At the HSE06 on r2SCAN geometries level, an O atom (bonded to 1 In, 1 Ga and 2 Zn; 3.60 Å from the defect) at interstitial H (charge +1; as a hydroxyl; nearest metals In at 2.5 Å, In at 2.6 Å, In at 2.7 Å, Zn at 2.9 Å and Ga at 3.2 Å) in underdense amorphous InGaZnO4 of density 4.75 g/cm³ (remark: such values missed their lab check; a learned potential made the glass) shows a quadrupole coupling C_Q of ¹⁷O of 3.41 MHz.